Calculated properties

* Ti3Pt2Zn2 (Cmmm): DFT-r2SCAN log-log slope of magnetic moment versus volume 0.98, B 164 GPa
* ScHfCu2 (P4/mmm, #123): DFT-r2SCAN log-log slope of magnetic moment versus volume -1.29, B 110 GPa
* Sc3Co8Al (R3m, #160): DFT-r2SCAN log-log slope of magnetic moment versus volume 1.24, B 138 GPa
* half-Heusler MnIrSb: DFT-r2SCAN log-log slope of magnetic moment versus volume 0.65, B 137 GPa